Simulation summary

When Ti3Pt (Pm-3n) is calculated with r²SCAN, the first moment of the normalized titanium partial phonon density of states is 204 cm^-1 and the first moment of the normalized platinum partial phonon density of states is 111 cm^-1. When rhombohedral ordered ZnTe0.2Se0.8 (R3m) is calculated with r²SCAN, the first moment of the normalized zinc partial phonon density of states is 145 cm^-1, the first moment of the normalized tellurium partial phonon density of states is 124 cm^-1 and the first moment of the normalized selenium partial phonon density of states is 156 cm^-1. We ran r²SCAN on monoclinic thallium iron sulfide TlFe2S3 (P2_1/m) and found that its first moment of the normalized thallium partial phonon density of states is 30 cm^-1, its first moment of the normalized iron partial phonon density of states is 210 cm^-1 and its first moment of the normalized sulfur partial phonon density of states is 230 cm^-1. When rhombohedral silver bismuth telluride Ag3BiTe3 (R-3) is calculated with r²SCAN+rVV10, the first moment of the normalized silver partial phonon density of states is 73 cm^-1, the first moment of the normalized bismuth partial phonon density of states is 64 cm^-1 and the first moment of the normalized tellurium partial phonon density of states is 95 cm^-1. When tetragonal lanthanum nickel oxide La2NiO4 (P4_2/ncm) is calculated with r²SCAN+U, the first moment of the normalized lanthanum partial phonon density of states is 132 cm^-1, the first moment of the normalized nickel partial phonon density of states is 244 cm^-1 and the first moment of the normalized oxygen partial phonon density of states is 350 cm^-1. When tetragonal tricopper silicide (I4/mmm) is calculated with r²SCAN, the first moment of the normalized copper partial phonon density of states is 163 cm^-1 and the first moment of the normalized silicon partial phonon density of states is 254 cm^-1. When monoclinic gallium aluminum phosphide GaAl2P3 (Cc) is calculated with r²SCAN, the first moment of the normalized gallium partial phonon density of states is 177 cm^-1, the first moment of the normalized aluminum partial phonon density of states is 313 cm^-1 and the first moment of the normalized phosphorus partial phonon density of states is 311 cm^-1. When monoclinic manganese chromium oxide Mn2CrO4 (C2/c) is calculated with r²SCAN+U, the first moment of the normalized manganese partial phonon density of states is 242 cm^-1, the first moment of the normalized chromium partial phonon density of states is 311 cm^-1 and the first moment of the normalized oxygen partial phonon density of states is 453 cm^-1.